Calculations on Nb4VZn in No. 38 with PBEsol yield a bulk modulus of 176 GPa.

Calculations on HfNbAsP in No. 187 with MACE-MPA-0 (machine-learned potential) yield a bulk modulus of 147 GPa.

With LDA, we obtain for NaInSi in P4/nmm a bulk modulus of 38 GPa.

Calculations on InTaF6 in No. 166 with PBEsol yield a bulk modulus of 17 GPa.

Calculations on Cs3Au3P2 in No. 166 with PET-OMat-S (machine-learned potential) yield a bulk modulus of 19 GPa.

Calculations on MgCu2SnTe4 in No. 121 with r2SCAN yield a bulk modulus of 48 GPa.

With PET-OMat-S (machine-learned potential), we obtain for Mg3CuAl3Si2 in No. 189 a bulk modulus of 74 GPa.

With PBEsol, we obtain for WMoSiGe3 in No. 8 a bulk modulus of 195 GPa.

Calculations on Ag2CuPSe4 in No. 82 with PET-MAD-S 1.6 (machine-learned potential) yield a bulk modulus of 55 GPa.

With PBEsol, we obtain for Mg2PtSn in P63/mmc a bulk modulus of 92 GPa.

Calculations on In3GaTe2Se2 in Cm with HSE06+D3(BJ) yield a bulk modulus of 29 GPa.

Calculations on NiCoAl in No. 63 with PBEsol yield a bulk modulus of 189 GPa.

Calculations on Nb2Ti3Ir in No. 166 with SevenNet-0 (machine-learned potential) yield a bulk modulus of 156 GPa.

Calculations on ordered Mo0.5W0.5Se3 in No. 12 with GFN1-xTB (tight binding) yield a bulk modulus of 90 GPa.

With PBEsol, we obtain for HfTaW2Mo4 in P4/mmm a bulk modulus of 255 GPa.

With PBEsol, we obtain for CuAgB2S2Se2 in No. 5 a bulk modulus of 103 GPa.